{"compound": "ZrTi5C6", "space_group": "P-3m1", "system": "neutral Ti vacancy (site 3 of 3), 48-atom cell, from the pure elements", "method": "DFT-PBEsol", "remark": "doubtful: the cell's symmetry or starting geometry may have kept it from a lower structure", "E_f [eV]": 9.5}
{"compound": "ZnGa₃Al₁₂", "space_group": "P4/mmm, No. 123", "system": "neutral vacancy on the Al sublattice (site 1 of 5), relative to the pure elements, supercell of 32 atoms", "method": "r2SCAN+D3(BJ)", "remark": "doubtful: it includes the strain energy of another functional's geometry", "E_f [eV]": 0.5}
{"compound": "Ce₅Fe₂B₆", "space_group": "R3̄m, No. 166", "system": "neutral vacancy on the Ce sublattice (17-fold site), relative to the pure elements, supercell of 52 atoms", "method": "r2SCAN+rVV10", "remark": "doubtful: this method may have relaxed the cell to another structure than the given one", "E_f [eV]": 1.9}
{"compound": "HfNiAl5", "space_group": "P4/mmm", "system": "neutral H interstitial, 28-atom cell, from the pure elements", "method": "DFT-PBEsol", "E_f [eV]": 0.1}